Calculated properties

substitutional Si on the C site near the interface of SiO$_2$ on the polar faces of 4H-SiC, model 3 (5.8 Å inside 4H-SiC from interface 2, where its C face (000$\bar{1}$) meets SiO$_2$, site bonded to 4 Si) was studied in TASK (remark: one site in one model; the same calculation in HSE06 missed its lab check), where its effective Hubbard correlation energy U of the defect at charge +1 equals 0.52 eV.

C_i near the SiO$_2$/Si(001) interface in model 2 (bonded to 3 Si (charge +1) or 3 Si (charge -2), 1.3 Å into Si from interface 1) was studied in HSE06 hybrid DFT (remark: one site in one model; its rebonding leaves an atom further out short of a bond; this method missed its lab check), where its effective Hubbard correlation energy U of the defect at charge -1 equals 0.00 eV.